monoclinic Pb₂HgSeS₂ in C2/c was studied in PBEsol (remark: without LO-TO splitting), where its highest Γ-point phonon frequency equals 233 1/cm.
Within r2SCAN, orthorhombic ordered Al₀.₆Ga₀.₄As in Imm2 (remark: without LO-TO splitting) is found to have a highest Γ-point phonon frequency of 369 1/cm.
Within PBEsol, trigonal Nb₂Ta₂CN₃ in P3m1 (remark: without LO-TO splitting) is found to have a highest Γ-point phonon frequency of 647 1/cm.
cubic Ba₃MgO in Pm-3m was studied in HSE06 (remark: without LO-TO splitting), where its highest Γ-point phonon frequency equals 138 1/cm.
Within PBEsol, orthorhombic CsZn₂ in Imma (lattice fixed to that of CsHg₂) (remark: without LO-TO splitting) is found to have a highest Γ-point phonon frequency of 127 1/cm.
CsYSnCl6 in P312 (-2.25% biaxial strain in the (0001) plane) was studied in r2SCAN (remark: without LO-TO splitting), where its highest Γ-point phonon frequency equals 256 1/cm.
Within PET-OMat-S (machine-learned potential), tetragonal MnTiNbAu in P4mm (remark: without LO-TO splitting) is found to have a highest Γ-point phonon frequency of 234 1/cm.
Y2Se3 in C2/m (+1.5% biaxial strain in the (001) plane) was studied in PET-OMat-S (machine-learned potential) (remark: without LO-TO splitting), where its highest Γ-point phonon frequency equals 209 1/cm.